Simulation summary

SnCu, (10-10)-oriented slab, roughly 11 Å in thickness, outermost Sn sites occupied by Pd
functional: GGA-PBE
remark: doubtful
density of states within about 0.2 eV of the Fermi level: 0.382 states/eV per atom

Ru3Pt (space group Imm2, orthorhombic)
functional: GGA-PBE
density of states within about 0.2 eV of the Fermi level: 1.060 states/eV per atom
mean Fermi velocity: 3.993 10⁵ m/s

Nb2CrMnP2 (space group Pmn21, orthorhombic), (100)-oriented surface, d_slab = 7.0 Å
functional: GGA-PBEsol
density of states within about 0.2 eV of the Fermi level: 0.909 states/eV per atom
spin polarisation near the Fermi level: -18.82 %
largest spin moment on one atom: 2.986 μB

Cu (space group Fm-3m, cubic), (111)-oriented surface, d_slab = 10.3 Å
functional: BLYP
density of states within about 0.2 eV of the Fermi level: 0.308 states/eV per atom

CuSnO2 (space group P4mm, tetragonal), nanosheet, 3-layer slab
functional: r2SCAN+D3(BJ)
density of states within about 0.2 eV of the Fermi level: 0.235 states/eV per atom

MnP-type PdGe (space group Pnma, orthorhombic), (001)-oriented surface, d_slab = 9.3 Å
functional: GGA-PBEsol
remark: doubtful
density of states within about 0.2 eV of the Fermi level: 0.469 states/eV per atom

HfSTe (space group P3m1, trigonal), nanosheet, 5-layer slab
functional: LDA
density of states within about 0.2 eV of the Fermi level: 0.229 states/eV per atom

SmTe (space group P63/mmc, hexagonal), (10-10)-oriented surface, d_slab = 3.8 Å
functional: LDA
density of states within about 0.2 eV of the Fermi level: 5.477 states/eV per atom
spin polarisation near the Fermi level: 99.07 %
largest spin moment on one atom: 5.621 μB

Pb3CSe (space group P3m1, trigonal)
functional: rVV10
density of states within about 0.2 eV of the Fermi level: 0.391 states/eV per atom

TiAl3-type TaPd3, (100)-oriented surface, d_slab = 7.9 Å
functional: GGA-PBE
density of states within about 0.2 eV of the Fermi level: 0.843 states/eV per atom

Fe (space group Fm-3m, cubic)
functional: GGA-PBEsol
density of states within about 0.2 eV of the Fermi level: 1.606 states/eV per atom
mean Fermi velocity: 3.771 10⁵ m/s
spin polarisation near the Fermi level: -3.75 %

ZrGe (space group Fm-3m, cubic), (001)-oriented surface, d_slab = 10.8 Å
functional: GGA-PBEsol
density of states within about 0.2 eV of the Fermi level: 0.229 states/eV per atom

CoTe2 (space group P-3m1)
functional: r²SCAN
density of states within about 0.2 eV of the Fermi level: 0.459 states/eV per atom
mean Fermi velocity: 6.130 10⁵ m/s

TiVSi4 (space group P2/c, monoclinic), (001)-oriented surface, d_slab = 4.1 Å
functional: GGA-PBE
density of states within about 0.2 eV of the Fermi level: 0.729 states/eV per atom

FeCoNi (space group P3m1, trigonal), (11-20)-oriented surface, d_slab = 6.1 Å
functional: GGA-PBEsol
density of states within about 0.2 eV of the Fermi level: 1.207 states/eV per atom
spin polarisation near the Fermi level: -72.60 %
largest spin moment on one atom: 2.906 μB

CaBi2, (001) film, about 9 Å thick, with Sr for the outermost Ca
functional: LDA (VWN)
remark: doubtful
density of states within about 0.2 eV of the Fermi level: 0.450 states/eV per atom